{"compound": "reaction Ru(CH3CH)Cp(CO)2* → RuCp(CO)2* + CH3CH* on Ru(10-15)", "method": "harmonic transition-state theory on RPBE//rev-vdW-DF2", "log10 of the forward rate constant in s⁻¹ at 200 °C": 12.4, "log10 of the forward rate constant in s⁻¹ at 300 °C": 12.5, "log10 of the forward rate constant in s⁻¹ at 400 °C": 12.5, "common logarithm of the rate constant of the back reaction in s⁻¹ per site, at 300 °C and unit coverages": -4.6}